First-principles data

## orthorhombic HKSn (#40)
RPA@r2SCAN results
remark: doubtful: it includes the strain energy of another functional's geometry
formation enthalpy: -0.21 eV atom⁻¹

## TiMo2Sb (P42/mmc)
r2SCAN+D3(BJ) results
formation enthalpy: -0.25 eV atom⁻¹

## tetragonal AsCu<sub>2</sub>NaTe<sub>4</sub> (#121)
GGA-PBEsol results
formation enthalpy: -0.09 eV atom⁻¹

## tetragonal K<sub>2</sub>Li<sub>2</sub>SeTe (#99)
mBEEF results
formation enthalpy: -1.29 eV atom⁻¹

## hexagonal Al<sub>3</sub>Ni<sub>2</sub>Sr (#191)
r2SCAN+rVV10 results
formation enthalpy: -0.39 eV atom⁻¹

## rhombohedral B<sub>6</sub>Si (#166)
PET-OMat-S (machine-learned potential) results
formation enthalpy: 0.04 eV atom⁻¹
experimental value: B6Si (phase not stated): formation enthalpy = -117 kJ/mol, or -0.173 eV/atom

## rhombohedral Ga<sub>4</sub>HgSb<sub>4</sub>Te (#160)
mBEEF results
remark: doubtful: it includes the strain energy of another functional's geometry
formation enthalpy: -0.20 eV atom⁻¹

## cubic HfN<sub>4</sub>Zr<sub>3</sub> (#221)
SOGGA results
formation enthalpy: -1.97 eV atom⁻¹

## tetragonal NbRe<sub>4</sub> (#139)
r2SCAN+SOC results
formation enthalpy: 0.08 eV atom⁻¹

## P2O2Te (I4/mmm)
rMS-RPBEl results
formation enthalpy: 0.04 eV atom⁻¹

## trigonal Cu<sub>2</sub>Hg<sub>2</sub>MgSr (#164)
DFT-LDA results
formation enthalpy: -0.27 eV atom⁻¹

## orthorhombic AgCd<sub>2</sub>Pt (#47)
MS-PBEl results
formation enthalpy: -0.17 eV atom⁻¹

## monoclinic CaCdH<sub>6</sub>Ru (#8)
r²SCAN results
formation enthalpy: -0.38 eV atom⁻¹

## monoclinic Bi<sub>4</sub>SeTe<sub>5</sub> (#12)
GGA-PBEsol results
formation enthalpy: -0.15 eV atom⁻¹

## hexagonal B<sub>2</sub>GeMo<sub>4</sub>Sn (#187)
GGA-PBEsol results
formation enthalpy: -0.23 eV atom⁻¹

## orthorhombic AsPSiZn (#24)
r2SCAN+rVV10 results
remark: doubtful: it includes the strain energy of another functional's geometry
formation enthalpy: -0.32 eV atom⁻¹